Calculated properties

Task: estimate the r2SCAN+D3(BJ)-ATM result for a neutral Ti vacancy (V_{Ti}) (next to 3 Mo, 8 Nb and 3 Ti) in monoclinic Mo2Nb5Ti5 (space group No. 12) (supercell size: 36 atoms).
Answer: DOS within ~0.4 eV of EF 1.289 states/eV per atom

Task: estimate the PBEsol result for a neutral O interstitial (O_{i}) in tetragonal MoO12W4 (space group No. 139) (supercell size: 34 atoms).
Answer: DOS within ~0.4 eV of EF 0.350 states/eV per atom, spin polarisation in the vicinity of the Fermi level -9.35 % and highest spin magnetic moment among all atomic sites 0.913 μ_B

Task: estimate the r²SCAN result for a neutral U vacancy (V_{U}) in trigonal N2TeU2 (space group No. 164) (supercell size: 30 atoms).
Answer: DOS within ~0.4 eV of EF 0.785 states/eV per atom, spin polarisation in the vicinity of the Fermi level 95.32 %, net spin magnetic moment per cell 18 μ_B and highest spin magnetic moment among all atomic sites 1.893 μ_B

Q: What does PBEsol give for a neutral Ne interstitial defect (Ne_{i}) in tetragonal Ca2P3Pt7Sc (space group No. 119) (supercell size: 26 atoms)?
A: The DOS within ~0.4 eV of EF is 0.346 states/eV per atom.

Task: estimate the r2SCAN+SOC result for a neutral Y-on-Pt antisite (Y_{Pt}) (5-fold site) in tetragonal CuGe4Pt3Y2 (space group No. 115) (supercell size: 30 atoms).
Answer: DOS within ~0.4 eV of EF 0.368 states/eV per atom

Q: What does r2SCAN+rVV10+SOC give for cubic LaPo (space group No. 225)?
A: The DOS within ~0.4 eV of EF is 0.703 states/eV per atom.

Q: What does HSE06 give for a neutral In-on-Pd antisite (In_{Pd}) (site 4 of 5) in tetragonal InMgPd14 (space group No. 123) (supercell size: 32 atoms)?
A: The DOS within ~0.4 eV of EF is 0.686 states/eV per atom.

Task: estimate the r²SCAN result for a substitutional Zr impurity at the U site (Zr_{U}) in cubic AgCu4U (space group No. 216) (site fraction 1/4) (remark: not the ground state; doubtful: the cells may be in different spin or electronic states, so their differences needn't come from the stated change).
Answer: DOS within ~0.4 eV of EF 0.628 states/eV per atom, spin polarisation in the vicinity of the Fermi level 35.08 %, net spin magnetic moment per cell 6.806 μ_B and highest spin magnetic moment among all atomic sites 2.218 μ_B

Q: What does PBEsol give for monoclinic As4GeRh10 (space group No. 12)?
A: The DOS within ~0.4 eV of EF is 0.451 states/eV per atom.

Q: What does r²SCAN give for monoclinic Au5Co2Ni6Pd (space group No. 5)?
A: The DOS within ~0.4 eV of EF is 0.916 states/eV per atom, the spin polarisation in the vicinity of the Fermi level is -65.29 % and the highest spin magnetic moment among all atomic sites is 2.062 μ_B.

Task: estimate the optB88-vdW result for Ta substituting for Al in NiAs-type AlAs (space group P63/mmc) (1 in 18).
Answer: DOS within ~0.4 eV of EF 0.241 states/eV per atom

Task: estimate the PBEsol result for La substituting for Sr in Ba5Sr2Ca5 (space group C2/m) (1 in 6).
Answer: DOS within ~0.4 eV of EF 1.425 states/eV per atom